Calculated properties

formula & symmetry & system & theory & remark & result \\
\hline
w-AlN & - & (Ti_{Al}–Si_{Al}) defect complex, charge 0, spin 1, about C1 symmetry, nucleus: Al with 4 N at 1.85 to 1.91 Å, 2.95 Å from the atom with the most spin & DD-PBE0 on HSE06 geometries & the isotropic part lacks core polarization & isotropic ²⁷Al hyperfine coupling a 8.05 MHz; axial ²⁷Al hyperfine coupling b (A∥ = a + 2b) 0.40 MHz \\
amorphous oxide of Ga and Zn in the atomic ratio 2:1 & - & 10 O atoms (those within 4 Å of the defect) at an O vacancy (charge 0; the missing O was bonded to 2 Ga and 1 Zn; nearest metals Ga at 1.7 Å, Zn at 1.7 Å, Ga at 2.4 Å, Ga at 3.2 Å and Ga at 3.5 Å) & r2SCAN meta-GGA & not checked against measurements; a learned potential made the glass & mean initial-state O 1s binding-energy shift (relative to the same atoms without the defect) 0.05 eV \\
hydroxylated wurtzite ZnO(0001) (5.6 bridging OH/nm²) & - & C atom (in C2H5; bonded to 3 H and C) of reacted ZnEt2 (split into C2H5Zn (on O) and C2H5 (on Zn)), surface concentration Γ = 0.92 nm⁻² & HSE06 ΔSCF on r²SCAN+rVV10 geometries & not checked against measurements; the slab has an unscreened polarization field; other products may be lower & core-level C 1s binding-energy shift (relative to C bonded to 3 H and C in gaseous ZnEt2) -2.70 eV \\
chlorinated α-Al2O3(0001) with 5.1 terminal Cl/nm² and 5.1 bridging OH/nm² & - & reaction O-H* + Hf(NEtMe)4 → O-Hf(NEtMe)3* + HNEtMe (first ligand exchange), A = 1.37 nm² per surface cell & RPBE//r²SCAN+rVV10 & r2SCAN+rVV10 missed its lab check on barriers; other bonds change too & activation barrier (largest rise from a minimum to a saddle) 3.03 eV; transition-state energy (relative to the separated reactants) 3.43 eV; reverse barrier (from an intermediate) 4.60 eV \\
supported Rh_3 cluster on bare IrO2(110) & - & most favorable adsorption geometry found, cluster unreacted with the surface & DFT (PBEsol) & the same calculation in r2SCAN+rVV10 missed its lab check; may include a change of the surface itself; a much lower form may have been missed; the heaped form may be barely stable, or a saddle; the thin slab distorts & binding energy per atom against isolated adatoms (positive if bound) 0.75 eV; energy to detach one atom as an isolated adatom 0.78 eV; energy per atom relative to the bulk metal 1.65 eV; binding energy per atom against free atoms (positive if bound) 5.03 eV \\
gas-phase formation of SiH(OCH3)3 and CH4 from SiH(CH3)(OCH3)2 and CH3OH by protonolysis & - & - & transition-state theory with Eckart tunneling on PBE0-D3(BJ)//ωB97X-D3(BJ) & the same calculation in ωB97M-V missed its lab check on rates & log10 of the rate constant in cm³ molecule⁻¹ s⁻¹ (100 °C, high-pressure limit) -35.1; log10 of the rate constant in cm³ molecule⁻¹ s⁻¹ (200 °C, high-pressure limit) -31.0; log10 of the rate constant in cm³ molecule⁻¹ s⁻¹ (300 °C, high-pressure limit) -28.2; log10 of the rate constant in cm³ molecule⁻¹ s⁻¹ (400 °C, high-pressure limit) -26.2 \\
diffusion of the pair of substitutional Cl and a vacancy on Al sites along the Σ5 (210)[001] symmetric tilt grain boundary in L12 Al3Sc & - & - & DFT (PBEsol) & not checked against measurements & segregation energy from the same defect in bulk Al3Sc (negative if bound) -2.30 eV \\
4H-SiC & - & point defect Mo_{i}, 4H polytype, charge +2, spin 1, about Cs symmetry, nucleus: Si with 4 C at 1.77 to 2.07 Å and 1 Mo at 2.20 Å, 2.2 Å from the atom with the most spin & HSE06 hybrid DFT & the ground state is unsure; the isotropic part lacks core polarization & principal ²⁹Si hyperfine value (smallest in size) 10.9 MHz; principal ²⁹Si hyperfine value (middle in size) 13.1 MHz; principal ²⁹Si hyperfine value (largest in size) 13.3 MHz \\
zinc-blende ZnS & F-43m & vacancy of S, net spin 0 μB at charge +2 and 1 μB at charge +1 & r2SCAN meta-GGA & one charge is never the lowest (negative U); such energies were too low in their lab check & vertical emission energy if radiative (electron capture at charge +2) 0.26 eV; vertical photoionization energy (electron release from charge +1) 2.14 eV; vertical emission energy if radiative (hole capture at charge +1) 0.57 eV; vertical photoionization energy (hole release from charge +2) 2.45 eV \\
bare Ir(111) & - & surface Ir atom (bonded to 9 Ir, and to C and Co of the adsorbate; 0.3 Å above the adsorbate-free surface's top heavy atom; one of 2 alike) beside reacted dicobalt hexacarbonyl tert-butylacetylene (split into C10H9Co2O4 (on Ir), 2 × CO (on Ir) and H (on Ir)), coverage 0.63 per nm² & RPBE ΔSCF on r²SCAN+rVV10 geometries & its lab check passed, but had no case like this; other products may be lower & core-level Ir 4f7/2 binding energy (from the Fermi level, calibrated to one measured line) 61.02 eV; core-level Ir 4f7/2 binding-energy shift (relative to the substrate's own line) 0.21 eV \\
C & Fd-3m & point defect Ag_{C}, total magnetic moment 2 μB for q = -1 and 1 μB for q = -2 & HSE06 hybrid DFT & the spin is unsure; such values missed their lab check & emission width at 0 K (electron capture at charge -1) 0.15 eV; emission width at 0 K (hole capture at charge -2) 0.16 eV \\
the reactant complex of the gas-phase abstraction Al(CH3CH(CH3)O)(CH3)2 + H → Al(CH3CH(CH3)O)(CH2)(CH3) + H2 & - & doublet & ωB97M-V//ωB97X-D3(BJ) & not checked against measurements & enthalpy at 298 K relative to the separated reactants -28.5 kJ/mol \\